Simulation summary

near-interface Ge dangling bond with two Si and one Ge back-bonds at SiO2 on strain-relaxed Si0.5Ge0.5(001), 1.4 Å into the Si0.5Ge0.5 from interface 1, total charge 0, reaction: Ge• + HF → Ge-F + H
functional: r2SCAN + transition-state theory with a kT/h prefactor
remark: one path at one site in one model; the released atom ends up bonded, not free; not checked against measurements
base-10 logarithm of the zero-point-corrected forward rate in s⁻¹ at 125 °C: -6.2
base-10 logarithm of the zero-point-corrected forward rate in s⁻¹ at 400 °C: 1.8
log10 of the ZPE-corrected reverse rate constant in s⁻¹ at 125 °C: -0.9
log10 of the ZPE-corrected reverse rate constant in s⁻¹ at 400 °C: 5.0